Simulation summary

freestanding HfO₂ membrane with (011) faces and 8 cation layers, derived from the polar oIII polymorph (Pca2_1), 1 by 2 cell, polar axis c, positive face takes up 3 OH⁻ and negative face an equal number of H⁺ per 74 Å² cell
functional: r2SCAN+rVV10
remark: not checked against measurements; it may have no barrier to the lower form; sensitive to the arrangement of H; only metastable; the k-mesh can miss a band edge
ionisation energy (polarization's positive face): 7.29 eV
ionisation energy (polarization's negative face): 5.06 eV
electron affinity (polarization's positive face): 4.00 eV
electron affinity (polarization's negative face): 1.77 eV
computed band gap (counting any surface states): 3.29 eV

unsupported 6-cation-layer ZrO₂ (001) slab cleaved from the monoclinic P21/c phase, 27 Å² surface cell, 2 HF added to each of the top and bottom faces
functional: r2SCAN+rVV10
remark: the same calculation in HSE06 missed its lab check; sensitive to the arrangement of H; the k-mesh can miss a band edge
ionisation energy (from the bulk band edge, mean of both faces): 7.35 eV

freestanding Hf₀.₅Zr₀.₅O₂ membrane with (100) faces and 8 cation layers, derived from the polar oIII polymorph (Pca2_1), spontaneous polarization along c, Hf/Zr/Hf/Zr plane sequence, top and bottom surfaces each with 2 H₂O added per 26 Å²
functional: r2SCAN+rVV10
remark: not checked against measurements; sensitive to the arrangement of H; the k-mesh can miss a band edge
ionisation energy (polarization's positive face): 6.03 eV
ionisation energy (polarization's negative face): 6.47 eV
electron affinity (polarization's positive face): 1.60 eV
electron affinity (polarization's negative face): 2.03 eV
computed band gap (counting any surface states): 4.44 eV